DFT results

| crystal | space group | case | method | remark | result | experiment |
|---|---|---|---|---|---|---|
| Tl2Fe3S4 | Ibam | - | DFT-r2SCAN | - | magnetization M 0.0 μ_B/atom | - |
| Li2YRh3O8 | R-3m | - | DFT-r2SCAN | the magnetic order is undecided | magnetization M 0.0 μ_B/atom | - |
| NaBiF4 | Pmn21 | - | DFT-HSE06 | - | formation energy per atom -2.6 eV/atom | - |
| Ge3 K2 Zn1 | P6/mmm | no spin | DFT-r2SCAN | - | theoretical density 3.64 g/cm³; cohesive energy 2.67 eV/atom; Fermi-level density of states 0.23 per eV per atom | - |
| Ac1 Bi1 Po1 | I4/mmm | - | r2SCAN+rVV10 | - | formation energy with respect to competing phases -82 meV per atom; Fermi-level density of states 0.23 per eV per atom | - |
| Ag2 Bi1 K1 | Cmmm | - | DFT-HSE06 | - | calculated band gap 0.0 eV | - |
| Al3 O6 V1 | C2 | - | r2SCAN+U | - | theoretical density 4.25 g/cm³; formation energy with respect to competing phases 15 meV per atom | - |
| B4 Ir4 Sm1 | P42/n | - | DFT-PBE | - | atomic volume 13 Å³/atom | - |
| MnF3 | R-3 | - | PBE+U | - | formation energy per atom -2.8 eV/atom | MnF3 (C2/c): formation enthalpy -261 kcal/mol (298.15 K) |
| Co1 Mn3 S4 | Pm | - | DFT-r2SCAN | - | largest site-resolved magnetic moment 4.12 μ_B; magnetic polarization J 0.14 T; ferromagnetic stabilization energy relative to the lowest competing magnetic order -195 meV per magnetic atom | - |
| Ba2 Bi1 O6 Sc1 | R-3 | no spin | DFT-PBE | - | calculated band gap 1.7 eV | - |
| Ba2AuP | Fm-3m | - | DFT-r2SCAN | - | magnetization M 0.0 μ_B/atom | - |